[DFT-r2SCAN] H interstitial defect in amorphous Ga2O3, charge state -1, H bonded to Ga (1.55 Å), closest O 2.29 Å away from H (remark: a learned potential made the glass; this method's wavenumbers just missed their lab check): highest hydrogen mode frequency, harmonic = 1944 1/cm, Bader charge of the hydrogen atom = -0.38 e
[DFT-r2SCAN] an O vacancy holding one H in amorphous SnO2, charge +1, with H bonded to Sn at 1.76 Å, Sn at 2.08 Å, and 2.24 Å from the nearest O (remark: a learned potential made the glass; this method's wavenumbers just missed their lab check): highest hydrogen mode frequency, harmonic = 1750 1/cm, Bader charge of the hydrogen atom = -0.41 e
[DFT-r2SCAN] interstitial H in amorphous In-Ti-O with an In/Ti atomic ratio of 5/1, charge state -1, H–In bond lengths 1.95, 2.09 and 2.25 Å, nearest H–O distance 2.51 Å (remark: a learned potential made the glass; this method's wavenumbers just missed their lab check): highest hydrogen mode frequency, harmonic = 1337 1/cm, Bader charge of the hydrogen atom = -0.51 e
[DFT-r2SCAN] interstitial H in amorphous In-Sc-O with an In/Sc atomic ratio of 5/1, H attached to In (1.80 Å) and a second In (2.11 Å), 2.45 Å from the closest O, charge state q = -1 (remark: a learned potential made the glass; this method's wavenumbers just missed their lab check): highest hydrogen mode frequency, harmonic = 1494 1/cm, Bader charge of the hydrogen atom = -0.40 e
[DFT-r2SCAN] one H atom captured in an O vacancy in a-InHfZnO_x (In:Hf:Zn = 3:1:2), total charge +1, r(H–Zn) = 1.69 Å, r(H–Hf) = 2.19 and 2.30 Å, r_min(H···O) = 2.47 Å (remark: a learned potential made the glass; this method's wavenumbers just missed their lab check): highest hydrogen mode frequency, harmonic = 1427 1/cm, Bader charge of the hydrogen atom = -0.56 e
[DFT-r2SCAN] an O vacancy holding one H in amorphous In-Al-Zn oxide (In:Al:Zn = 3:1:2), charge +1, with H bonded to In at 1.80 Å, In at 2.18 Å, and 2.59 Å from the nearest O (remark: a learned potential made the glass; this method's wavenumbers just missed their lab check): highest hydrogen mode frequency, harmonic = 1502 1/cm, Bader charge of the hydrogen atom = -0.42 e
[DFT-r2SCAN] hydrogen interstitial (H_i) in a-In-Sn-Zn-O with In:Sn:Zn = 1:1:1, H attached to In (1.81 Å) and a second In (2.17 Å), 2.49 Å from the closest O, charge state q = -1 (remark: a learned potential made the glass; this method's wavenumbers just missed their lab check): highest hydrogen mode frequency, harmonic = 1534 1/cm, Bader charge of the hydrogen atom = -0.42 e
[DFT-r2SCAN] an O vacancy holding one H in amorphous In-Ga-Sn oxide (In:Ga:Sn = 4:1:1), charge -1, with H bonded to In at 1.73 Å, and 2.54 Å from the nearest O (remark: a learned potential made the glass; this method's wavenumbers just missed their lab check): highest hydrogen mode frequency, harmonic = 1764 1/cm, Bader charge of the hydrogen atom = -0.37 e
[DFT-r2SCAN] O vacancy capturing one H in amorphous In-Si-O (In:Si = 5:1), H attached to In (1.88 Å) and a second In (2.06 Å), 2.55 Å from the closest O, charge state q = +1 (remark: a learned potential made the glass; this method's wavenumbers just missed their lab check): highest hydrogen mode frequency, harmonic = 1366 1/cm, Bader charge of the hydrogen atom = -0.45 e